Computed values

formula	system	method	remark	result
a-InGaZnO4	O atom (neighbours Ga at 1.85 Å (which has 4 O), Zn at 2.05 Å (5 O), In at 2.17 Å (5 O), In at 2.42 Å (5 O)), melt-quench model no. 6, without defects, 1 eV smearing, energy calibration from the experimental ZnO peak position	r²SCAN with a full core hole	such values missed their lab check; a learned potential made the glass	onset of the O K-edge absorption (where the cross-section reaches 0.25 Mb) 531.97 eV; centroid of the O K-edge absorption (over 528 to 548 eV) 538.43 eV; peak energy of the O K-edge absorption (1st of 4 peaks) 533.6 eV; peak energy of the O K-edge absorption (2nd of 4 peaks) 535.5 eV; peak energy of the O K-edge absorption (3rd of 4 peaks) 540.1 eV; peak energy of the O K-edge absorption (4th of 4 peaks) 541.9 eV
In-Ga-Zn oxide (amorphous, 4:1:1 metal atomic ratio)	O atom (neighbours Ga at 1.87 Å (which has 5 O), In at 2.10 Å (6 O), In at 2.10 Å (5 O); 2.39 Å from the defect) at an O vacancy (charge +2; the missing O was bonded to 3 In and 1 Zn; nearest metals In at 2.4 Å, In at 2.4 Å, In at 2.5 Å, Zn at 2.5 Å and Zn at 3.2 Å), spectrum broadened by 1 eV, photon energies calibrated using the experimental ZnO peak	LAK with a full core hole on r²SCAN geometries	such values missed their lab check; a learned potential made the glass	onset of the O K-edge absorption (where the cross-section reaches 0.25 Mb) 532.04 eV; centroid of the O K-edge absorption (over 528 to 548 eV) 538.69 eV; peak energy of the O K-edge absorption (1st of 4 peaks) 534.1 eV; peak energy of the O K-edge absorption (2nd of 4 peaks) 536.4 eV; peak energy of the O K-edge absorption (3rd of 4 peaks) 539.4 eV; peak energy of the O K-edge absorption (4th of 4 peaks) 546.6 eV
In-Ga-Zn oxide (amorphous, 4:2:3 metal atomic ratio)	O atom (neighbours Ga at 1.86 Å (which has 4 O), Ga at 1.90 Å (4 O), In at 2.18 Å (5 O); 2.46 Å from the defect) at an O vacancy (charge 0; the missing O was bonded to 3 In; nearest metals In at 1.6 Å, In at 2.0 Å, In at 2.2 Å, Ga at 3.0 Å and Zn at 3.2 Å), spectrum broadened by 1 eV, photon energies calibrated using the experimental ZnO peak	r²SCAN with a full core hole	such values missed their lab check; a learned potential made the glass	onset of the O K-edge absorption (where the cross-section reaches 0.25 Mb) 532.35 eV; centroid of the O K-edge absorption (over 528 to 548 eV) 538.67 eV; peak energy of the O K-edge absorption (1st of 2 peaks) 536.2 eV; peak energy of the O K-edge absorption (2nd of 2 peaks) 538.0 eV
In-Ga-Zn oxide (amorphous, 1:1:4 metal atomic ratio)	O atom (neighbours Ga at 1.81 Å (which has 4 O), Zn at 1.94 Å (4 O), Ga at 1.98 Å (4 O); 2.94 Å from the defect) at an O vacancy (charge 0; the missing O was bonded to 1 In, 1 Ga and 2 Zn; nearest metals Ga at 1.6 Å, Zn at 1.7 Å, In at 2.4 Å, Zn at 2.6 Å and Zn at 3.3 Å), spectrum broadened by 1 eV, photon energies calibrated using the experimental ZnO peak	r²SCAN with a full core hole	such values missed their lab check; a learned potential made the glass	onset of the O K-edge absorption (where the cross-section reaches 0.25 Mb) 531.89 eV; centroid of the O K-edge absorption (over 528 to 548 eV) 538.83 eV; peak energy of the O K-edge absorption (1st of 3 peaks) 533.9 eV; peak energy of the O K-edge absorption (2nd of 3 peaks) 537.4 eV; peak energy of the O K-edge absorption (3rd of 3 peaks) 545.6 eV
amorphous In-Ga-Zn oxide (In:Ga:Zn = 10:1:1)	O atom (neighbours Zn at 2.02 Å (which has 5 O), In at 2.12 Å (5 O), In at 2.19 Å (6 O), In at 2.23 Å (6 O); 2.54 Å from the defect) at an O vacancy (charge 0; the missing O was bonded to 4 In; nearest metals In at 1.7 Å, In at 2.3 Å, In at 2.6 Å, In at 2.7 Å and Ga at 3.4 Å), 1 eV broadening, energy scale calibrated to ZnO's measured peak	r²SCAN with half a core hole	such values missed their lab check; a learned potential made the glass; it may ionize in a larger cell	onset of the O K-edge absorption (where the cross-section reaches 0.25 Mb) 531.05 eV; centroid of the O K-edge absorption (over 528 to 548 eV) 538.39 eV; peak energy of the O K-edge absorption (1st of 2 peaks) 534.8 eV; peak energy of the O K-edge absorption (2nd of 2 peaks) 539.8 eV
amorphous In-Ga oxide (In:Ga = 3:1)	O atom (neighbours Ga at 1.82 Å (which has 4 O), In at 2.14 Å (5 O), In at 2.19 Å (5 O)), defect-free, quenched sample 3, 1 eV broadening, energy scale calibrated to ZnO's measured peak	r²SCAN with half a core hole	such values missed their lab check; a learned potential made the glass	onset of the O K-edge absorption (where the cross-section reaches 0.25 Mb) 531.61 eV; centroid of the O K-edge absorption (over 528 to 548 eV) 538.77 eV; peak energy of the O K-edge absorption (1st of 3 peaks) 534.2 eV; peak energy of the O K-edge absorption (2nd of 3 peaks) 538.0 eV; peak energy of the O K-edge absorption (3rd of 3 peaks) 540.7 eV
amorphous In-Ga-Zn oxide (In:Ga:Zn = 1:3:6)	O atom (neighbours Zn at 1.92 Å (which has 4 O), Zn at 1.98 Å (4 O), In at 2.03 Å (5 O)), defect-free, quenched sample 4, rearranged to a lower form, 1 eV broadening, energy scale calibrated to ZnO's measured peak	LAK with a full core hole on r²SCAN geometries	such values missed their lab check; a learned potential made the glass	onset of the O K-edge absorption (where the cross-section reaches 0.25 Mb) 531.22 eV; centroid of the O K-edge absorption (over 528 to 548 eV) 538.42 eV; peak energy of the O K-edge absorption (1st of 4 peaks) 532.8 eV; peak energy of the O K-edge absorption (2nd of 4 peaks) 536.6 eV; peak energy of the O K-edge absorption (3rd of 4 peaks) 542.5 eV; peak energy of the O K-edge absorption (4th of 4 peaks) 546.0 eV
a-In-Zn-O (cation ratio In:Zn = 1:3)	O atom (neighbours Zn at 1.85 Å (which has 4 O), Zn at 1.86 Å (4 O), In at 2.02 Å (6 O); 3.45 Å from the defect) at an O vacancy (charge +2; the missing O was bonded to 4 Zn; nearest metals Zn at 2.4 Å, Zn at 2.5 Å, Zn at 2.6 Å, Zn at 2.6 Å and Zn at 3.3 Å), spectrum broadened by 1 eV, photon energies calibrated using the experimental ZnO peak	LAK with a full core hole on r²SCAN geometries	such values missed their lab check; a learned potential made the glass; includes a lasting rearrangement of the glass	onset of the O K-edge absorption (where the cross-section reaches 0.25 Mb) 531.37 eV; centroid of the O K-edge absorption (over 528 to 548 eV) 538.84 eV; peak energy of the O K-edge absorption (1st of 4 peaks) 534.3 eV; peak energy of the O K-edge absorption (2nd of 4 peaks) 536.3 eV; peak energy of the O K-edge absorption (3rd of 4 peaks) 539.4 eV; peak energy of the O K-edge absorption (4th of 4 peaks) 541.9 eV
In-Ga-Zn oxide (amorphous, 1:2:1 metal atomic ratio)	O atom (neighbours Ga at 1.86 Å (which has 3 O), Ga at 1.89 Å (5 O), Zn at 1.93 Å (4 O); 2.48 Å from the defect) at an O vacancy (charge 0; the missing O was bonded to 2 Ga and 1 Zn; nearest metals Ga at 1.5 Å, Ga at 1.6 Å, Zn at 2.1 Å, Zn at 3.4 Å and Ga at 3.5 Å), spectrum broadened by 1 eV, photon energies calibrated using the experimental ZnO peak	r²SCAN with a full core hole	such values missed their lab check; a learned potential made the glass	onset of the O K-edge absorption (where the cross-section reaches 0.25 Mb) 532.12 eV; centroid of the O K-edge absorption (over 528 to 548 eV) 539.01 eV; peak energy of the O K-edge absorption (1st of 3 peaks) 534.1 eV; peak energy of the O K-edge absorption (2nd of 3 peaks) 538.8 eV; peak energy of the O K-edge absorption (3rd of 3 peaks) 543.8 eV
In-Ga-Zn oxide (amorphous, 5:1:6 metal atomic ratio)	O atom (neighbours In at 2.07 Å (which has 5 O), In at 2.07 Å (5 O), In at 2.12 Å (5 O); 2.74 Å from the defect) at an O vacancy (charge +2; the missing O was bonded to 1 In, 1 Ga and 1 Zn; nearest metals Zn at 2.4 Å, Ga at 2.7 Å, In at 2.8 Å, Zn at 3.2 Å and Zn at 3.3 Å), spectrum broadened by 1 eV, photon energies calibrated using the experimental ZnO peak	r²SCAN with a full core hole	such values missed their lab check; a learned potential made the glass	onset of the O K-edge absorption (where the cross-section reaches 0.25 Mb) 531.23 eV; centroid of the O K-edge absorption (over 528 to 548 eV) 538.25 eV; peak energy of the O K-edge absorption (1st of 3 peaks) 533.0 eV; peak energy of the O K-edge absorption (2nd of 3 peaks) 538.1 eV; peak energy of the O K-edge absorption (3rd of 3 peaks) 542.9 eV
In-Ga-Zn oxide (amorphous, 5:1:3 metal atomic ratio)	O atom (neighbours Ga at 1.86 Å (which has 4 O), Zn at 1.98 Å (4 O), In at 2.19 Å (6 O), In at 2.21 Å (5 O); 3.99 Å from the defect) at an O vacancy (charge 0; the missing O was bonded to 3 In and 1 Zn; nearest metals In at 1.7 Å, In at 1.9 Å, Zn at 2.2 Å, In at 2.7 Å and In at 3.5 Å), spectrum broadened by 1 eV, photon energies calibrated using the experimental ZnO peak	r²SCAN with half a core hole	such values missed their lab check; a learned potential made the glass	onset of the O K-edge absorption (where the cross-section reaches 0.25 Mb) 532.43 eV; centroid of the O K-edge absorption (over 528 to 548 eV) 539.08 eV; peak energy of the O K-edge absorption (1st of 2 peaks) 535.7 eV; peak energy of the O K-edge absorption (2nd of 2 peaks) 543.5 eV
a-In-Ga-O (cation ratio In:Ga = 1:1)	O atom (of those within 4 Å) whose 1s level changes most at an O vacancy (charge 0)	r²SCAN with half a core hole	such values missed their lab check; a learned potential made the glass; some sites may ionize in a larger cell; some sites aren't minima in HSE06; some sites include a lasting rearrangement of the glass	onset of the O K-edge absorption (where the cross-section reaches 0.25 Mb, with 1 eV broadening, calibrated to ZnO's measured peak, mean over 16 sites) 531.56 eV; onset of the O K-edge absorption (where the cross-section reaches 0.25 Mb, with 1 eV broadening, calibrated to ZnO's measured peak, lowest of 16 sites) 530.78 eV; onset of the O K-edge absorption (where the cross-section reaches 0.25 Mb, with 1 eV broadening, calibrated to ZnO's measured peak, highest of 16 sites) 533.45 eV; scatter (1σ) of the onset of the O K-edge absorption (over 16 sites) 0.78 eV; centroid of the O K-edge absorption (over 528 to 548 eV, with 1 eV broadening, calibrated to ZnO's measured peak, mean over 16 sites) 538.65 eV; centroid of the O K-edge absorption (over 528 to 548 eV, with 1 eV broadening, calibrated to ZnO's measured peak, lowest of 16 sites) 538.01 eV
amorphous Ga2O3	O atom (neighbours Ga at 1.88 Å (which has 5 O), Ga at 1.92 Å (4 O), Ga at 1.99 Å (6 O)), defect-free, quenched sample 4, 1 eV broadening, energy scale calibrated to ZnO's measured peak	LAK with a full core hole on r²SCAN geometries	such values missed their lab check; a learned potential made the glass	onset of the O K-edge absorption (where the cross-section reaches 0.25 Mb) 532.50 eV; centroid of the O K-edge absorption (over 528 to 548 eV) 539.09 eV; peak energy of the O K-edge absorption (1st of 4 peaks) 535.2 eV; peak energy of the O K-edge absorption (2nd of 4 peaks) 538.2 eV; peak energy of the O K-edge absorption (3rd of 4 peaks) 540.2 eV; peak energy of the O K-edge absorption (4th of 4 peaks) 547.0 eV
amorphous In-Ga-Zn oxide (In:Ga:Zn = 1:1:2)	O atom (neighbours Zn at 1.92 Å (which has 5 O), Ga at 2.06 Å (6 O), Zn at 2.08 Å (4 O), In at 2.12 Å (6 O)), defect-free, quenched sample 2, 1 eV broadening, energy scale calibrated to ZnO's measured peak	LAK with a full core hole on r²SCAN geometries	such values missed their lab check; a learned potential made the glass	onset of the O K-edge absorption (where the cross-section reaches 0.25 Mb) 532.15 eV; centroid of the O K-edge absorption (over 528 to 548 eV) 538.65 eV; peak energy of the O K-edge absorption (1st of 3 peaks) 535.1 eV; peak energy of the O K-edge absorption (2nd of 3 peaks) 538.0 eV; peak energy of the O K-edge absorption (3rd of 3 peaks) 546.5 eV
In-Ga-Zn oxide (amorphous, 2:1:2 metal atomic ratio)	O atom (neighbours Zn at 1.93 Å (which has 4 O), In at 2.07 Å (4 O), Zn at 2.14 Å (5 O), In at 2.55 Å (5 O)), defect-free quenched model 1 in its rearranged, lower-energy state, convolved with a 1 eV broadening function, energy axis calibrated on the observed ZnO peak	r²SCAN with a full core hole	such values missed their lab check; a learned potential made the glass	onset of the O K-edge absorption (where the cross-section reaches 0.25 Mb) 531.36 eV; centroid of the O K-edge absorption (over 528 to 548 eV) 538.04 eV; peak energy of the O K-edge absorption (1st of 3 peaks) 533.1 eV; peak energy of the O K-edge absorption (2nd of 3 peaks) 537.3 eV; peak energy of the O K-edge absorption (3rd of 3 peaks) 543.6 eV